With r²SCAN+rVV10, we obtain for a perovskite cell of 8 SrTiO₃ units with co-substitution of 4 Sr by Ca and 4 Ti by Zr (one quasi-random cell, stress-free, space group P1, pseudocubic axes a ≤ b ≤ c) (remark: not checked against measurements; the perovskite cell's tilts and polarity may come from its cation order) an average cation–anion–cation bond angle between linked octahedra of 155.1 ° and a maximum lattice angle deviation from 90° of 0.6 °.

With DFT-PBEsol, we obtain for perovskite-phase CaTiO₃ with 1 tungsten substituted for titanium and 1 calcium vacancy for every 8 formula units (lowest arrangement found, stress-free, space group P1, pseudocubic axes a ≤ b ≤ c) (remark: not checked against measurements; the perovskite cell's tilts and polarity may come from its cation order) an average cation–anion–cation bond angle between linked octahedra of 154.9 ° and a maximum lattice angle deviation from 90° of 1.2 °.